Computed values

r²SCAN molecular dynamics predicts that a lattice Se atom given an initial recoil energy in Se$_2$W (2H, bonded to 3 W, 150-atom periodic cell, 0 K, lattice optimised with r2SCAN+rVV10, four-index PKA direction [-1 0.04 0.96 0.42], 4° from the closest bond, path 0.2 Å from the W atom lying 2.5 Å ahead, E$_R$ = 35.7 eV (single run)) has a final number of selenium vacancies (V_Se) of 0.00, a final number of tungsten vacancies (V_W) of 1, a residual misplaced atom count (interstitial, shifted or anti-site) of 2, a N$_{repl}$ (same-species replacements) of 0.00 and a final PKA displacement of 0.1 Å. PBEsol ΔSCF on r²SCAN+rVV10 geometries predicts that a surface O atom (bonded to 2 La, and to Ta of the adsorbate; 0.1 Å above the adsorbate-free surface's top heavy atom) beside the adsorbed product of the step O-H* + Ta(NMe2)5 → O-Ta(NMe2)4* + HNMe2 on hydroxylated hexagonal La2O3(0001), with 10.0 OH per nm² (coverage 0.83 per nm²) (remark: its lab check passed, but had no case like this; one of several forms of this termination; the surface is metastable, as it has a lower form; the product may have lower forms; a little less sure, as it converged slowly) has a binding energy E$_b$ of the oxygen 1s level with respect to the vacuum level of the surface without adsorbates (calibrated to one measured line) of 532.99 eV. HSEsol gives an O interstitial defect complexed with substitutional Be on the Si site in 4H-CSi (No. 186) (lowest-energy structure taken separately for each charge) (remark: its two charges lie on unlike sites or axes; not checked against measurements) an E(-2/-1) - E$_{VBM}$ of 1.81 eV, a pressure coefficient of the (-1/-2) charge transition level with respect to the valence band edge of -3 meV/GPa and a pressure coefficient of the (-1/-2) transition level relative to the conduction band, as depth below the CBM of 5 meV/GPa. HSE06 on r²SCAN geometries predicts that an O atom (bonded to 3 Ga; 3.36 Å from the defect) at interstitial H (charge -1; as a hydroxyl; nearest metals Ga at 2.4 Å, Ga at 2.5 Å, Ga at 2.8 Å, Ga at 3.0 Å and Ga at 3.2 Å) in amorphous ternary oxide containing gallium and zinc in a mole ratio of 5 to 1 (remark: such values missed their lab check; a learned potential made the glass; metals trap two of the electrons; includes a lasting rearrangement of the glass) has a ¹⁷O C_Q of 5.83 MHz. PBEsol on rescaled r²SCAN geometries predicts that interstitial B in Ta (P42/mnm) (most stable site, B next to 7 Ta, B taken from B2H6 with release of H2) (remark: the same calculation in r2SCAN missed its lab check on heats of solution) has a heat of solution without zero-point correction of -0.31 eV and an impurity solution energy after r2SCAN zero-point correction of -0.63 eV. r²SCAN gives an O atom (bonded to 4 In; 3.92 Å from the defect) (the lower in coupling of 2 such) at two interstitial H from a split H2 (charge 0; as one H on metal and a hydroxyl; the metals nearest to either H are In at 1.8 Å, In at 2.6 Å, In at 2.6 Å, In at 2.6 Å and In at 2.7 Å) in amorphous In-Ga-Zn-O (In:Ga:Zn = 4:1:1) (remark: such values missed their lab check; a learned potential made the glass) a ¹⁷O C_Q of 2.58 MHz and an electric-field-gradient (EFG) asymmetry η of 0.51. PBEsol ΔSCF on HSE06 geometries gives a Ga atom (bonded to 3 N at 1.87 to 1.89 Å; 6.6 Å from the defect's centre; 1.0 Å into the GaN from the interface at the Ga face (0001) of GaN) at an O vacancy with added H (charge +3; 1.6 Å into the amorphous SiO2 from the interface at the Ga face (0001) of GaN) in a stack of SiO$_2$/GaN (polar faces) (remark: atoms' shifts narrowly missed their lab check; one small model of the interface; atoms move off their sites; the passivant doesn't stay bonded at the defect; a final state kept from drawing electrons into an empty level) a XPS binding-energy shift of Ga 2p from the same atom's defect-free value of 1.13 eV, an initial-state component of the Ga 2p CLS vs. the same atom in the defect-free cell of 1.31 eV and a final-state (screening) contribution to the Ga 2p binding energy shift relative to the same atom in the defect-free structure of -0.18 eV. HSE06 predicts that a H interstitial defect complexed with substitutional W on the Hf site in ordered Hf$_{0.5}$Zr$_{0.5}$O$_2$ (No. 7) (spin magnetic moments of 2 and 1 μB in charge states -1 and -2, respectively, metastable in charge state -2) (remark: the host also self-traps holes; such values missed their lab check) has an emission FWHM at 0 K for hole capture in charge state -2 of 0.47 eV. r²SCAN predicts that Cl substituting for Ni at the metastable form of the coincidence interface of Si-terminated NiSi2(111) with N-terminated TiN(111) (solute replacing Ni, d = 1.7 Å from the interface plane, solute density 1/0.88 nm⁻², coincidence cell 7:12, twist 10.9°, ε(TiN) = -2.8%, -2.8%) (remark: not checked against measurements; an idealized interface, with no sites tried inside the TiN; the clean interface may be only metastable) has a segregation energy relative to a substitutional site in bulk NiSi$_2$ (negative = favorable segregation) of -3.76 eV. r²SCAN predicts that GaAs (space group F-43m) doped with 6.9×10²⁰ cm⁻³ Pb occupying 3.12% of the Ga sublattice (without spin-orbit coupling, periodic arrangement of neutral dopant atoms, undoped bulk r2SCAN cell dimensions) (remark: not checked against measurements) has a theoretical bandgap of the undoped material of 0.926 eV. DLPNO-CCSD(T)/CBS//B3LYP-D4 plus ωB97M-V/SMD solvation gives the aqueous cleavage of the Si-H bond of SiH2(GeH3)-H (a cluster model of SiGe) by HF with H3O⁺ (3 further explicit waters, etchant at 1 mol/L, its parts already together, direct path with no adduct) (remark: this method missed its lab check; the change with temperature is unreliable) a base-10 logarithm of the per-bond Eyring rate in s⁻¹ at 80 °C and a pre-associated etchant concentration of 1 mol L⁻¹ of -4.5. HSE06 predicts that an O vacancy with one H 3.7 Å away (charge 0; as H on metal; the missing O was bonded to 3 Ga; the metals nearest to the vacant site are Ga at 1.8 Å, Ga at 1.9 Å, In at 2.7 Å, Ga at 2.9 Å and Ga at 3.8 Å) in amorphous ternary oxide containing indium and gallium in a mole ratio of 1 to 2 (remark: not checked against measurements; a learned potential made the glass; a separate and much higher structure than the next lower charge's) has an excess energy over the mean of the next higher and next lower charge states (positive means never the ground state) of 2.21 eV. HSE06 ΔSCF gives an O atom (bonded to 3 Al at 1.77 to 1.85 Å; 1.6 Å into the amorphous Al2O3 from the interface) in a stack of amorphous Al$_2$O$_3$ on an amorphous InGaZn$_4$O$_7$ substrate (remark: atoms' shifts narrowly missed their lab check; one small model of the interface) an O 1s binding energy shift relative to the average inside the amorphous Al$_2$O$_3$ of -0.30 eV. r²SCAN-D4/SMD//B3LYP-D4 with 12 explicit outer waters gives [Mo(H$_2$O)$_6$]^3+ + SO$_4$^2- = [Mo(SO$_4$)(H$_2$O)$_5$]^+ + H$_2$O (aqueous) (ligand, in any protonation state: sulfate) (remark: the same calculation in ωB97M-V/SMD missed its lab check; the method's mean absolute error on like measurements is 2.9 log units) a log stability constant (log₁₀ K) at 25 °C of 10.5. HSE06 gives interstitial-type O defect near the interface of a monoclinic HfO$_2$(001) layer on non-crystalline SiO$_2$ (2.3 Å into the monoclinic HfO2 from interface 2, bonded to 3 Hf at charge 0, bonded to 3 Hf at charge -2) (remark: one site in one model; a metastable level; the defect moves or rebonds away from this site; this method missed its lab check; includes rebonding) a total mass-weighted displacement, 0/-1 of 4.8 amu^½ Å. r²SCAN+rVV10 predicts that an adsorbed 6-atom Co cluster on hydroxylated monoclinic-phase HfO$_2$(-111) carrying 2.3 terminal and 2.3 bridging OH per nm² (lowest-energy structure lying parallel to the surface) has a shortest intracluster Co–Co distance of 2.28 Å, a closest contact with a surface O atom of 2.00 Å, a cluster net charge from Bader analysis of 0.62 e, a Σm_Hirshfeld over the cluster atoms (spin only) of 12.2 μ_B and an adhesion energy of the cluster to the support, without cluster relaxation energy (positive = attractive) of 6.02 eV.